When a Ga atom (bonded to 5 O; 2.75 Å from the defect) at interstitial H (charge +1; as a hydroxyl; nearest metals Zn at 2.3 Å, In at 2.3 Å, Zn at 2.4 Å, Ga at 2.7 Å and Zn at 3.0 Å) in amorphous In-Ga-Zn oxide (In:Ga:Zn = 2:1:3) is calculated with DFT (r2SCAN) (remark: such values missed their lab check; a learned potential made the glass), the C_Q (e²qQ/h) of ⁷¹Ga is -20.8 MHz and the asymmetry parameter of the nuclear quadrupole interaction is 0.33.
We ran HSE06 on r2SCAN geometries on a Ga atom (bonded to 4 O at 1.79 to 1.91 Å) in melt-quenched amorphous InGaZnO$_{4}$ (quench rate 3 K/ps) (undefected host, quenched structure no. 7) (remark: such values missed their lab check; a learned potential made the glass) and found that its C_Q (e²qQ/h) of ⁷¹Ga is -17.0 MHz.
When a Ga atom (bonded to 5 O; 3.44 Å from the defect) at interstitial H (charge +1; as a hydroxyl; nearest metals Ga at 2.5 Å, Ga at 2.6 Å, Ga at 2.6 Å, Ga at 3.2 Å and Ga at 3.3 Å) in Ga$_{2}$O$_{3}$ in the amorphous state is calculated with LAK on r2SCAN geometries (remark: such values missed their lab check; a learned potential made the glass), the C_Q (e²qQ/h) of ⁷¹Ga is -20.7 MHz.
We ran LAK on r2SCAN geometries on a Ga atom (bonded to 4 O; 3.78 Å from the defect) (the higher in coupling of 2 such) at an O vacancy (charge 0; the missing O was bonded to 3 Ga; nearest metals Ga at 1.4 Å, Ga at 1.6 Å, Ga at 2.3 Å, Zn at 3.2 Å and Ga at 3.3 Å) in a-Ga-Zn-O (cation ratio Ga:Zn = 2:1) (remark: such values missed their lab check; a learned potential made the glass) and found that its C_Q (e²qQ/h) of ⁷¹Ga is 21.2 MHz.
When a Ga atom (bonded to 4 O; 3.82 Å from the defect) at an O vacancy (charge +2; the missing O was bonded to 2 In, 1 Ga and 1 Zn; nearest metals Ga at 2.0 Å, In at 2.1 Å, In at 2.5 Å, Zn at 2.6 Å and Zn at 3.2 Å) in a-In–Ga–Zn–O with cation ratio In:Ga:Zn = 4:2:3 is calculated with DFT (r2SCAN) (remark: such values missed their lab check; a learned potential made the glass), the C_Q (e²qQ/h) of ⁷¹Ga is 17.9 MHz and the asymmetry parameter of the nuclear quadrupole interaction is 0.46.
We ran HSE06 on r2SCAN geometries on a Ga atom (bonded to 4 O; 3.34 Å from the defect) at an O vacancy (charge 0; the missing O was bonded to 2 Ga and 1 Zn; nearest metals Ga at 1.6 Å, Ga at 1.8 Å, Zn at 2.5 Å, Ga at 3.0 Å and Ga at 3.3 Å) in a-Ga-Zn-O (cation ratio Ga:Zn = 5:1) (remark: such values missed their lab check; a learned potential made the glass) and found that its C_Q (e²qQ/h) of ⁷¹Ga is -8.3 MHz.
When a Ga atom (bonded to 4 O; 2.75 Å from the defect) at interstitial H (charge -1; as a hydroxyl; nearest metals Ga at 2.4 Å, Ga at 2.5 Å, Ga at 2.5 Å, Ga at 2.7 Å and In at 3.3 Å) in a-In–Ga–Zn–O with cation ratio In:Ga:Zn = 1:3:2 is calculated with DFT (r2SCAN) (remark: such values missed their lab check; a learned potential made the glass; it may ionize in a larger cell; metals trap two of the electrons, and in HSE06 such forms are almost never as stable as charge +1), the C_Q (e²qQ/h) of ⁷¹Ga is 16.7 MHz and the asymmetry parameter of the nuclear quadrupole interaction is 0.58.
When a Ga atom (with a share of the trapped electrons; neighbours O at 1.88, 1.89 and 1.99 Å; nearest metal In at 2.80 Å; 1.66 Å from the defect) at an O vacancy (charge 0; the missing O was bonded to 2 In, 1 Ga and 1 Zn; nearest metals Ga at 1.7 Å, In at 2.0 Å, In at 2.2 Å, Zn at 2.2 Å and Zn at 3.1 Å) in a-In–Ga–Zn–O with cation ratio In:Ga:Zn = 2:1:1 is calculated with HSE06 on r2SCAN geometries (remark: such values missed their lab check; a learned potential made the glass; it may ionize in a larger cell), the C_Q (e²qQ/h) of ⁷¹Ga is 15.3 MHz and the asymmetry parameter of the nuclear quadrupole interaction is 0.30.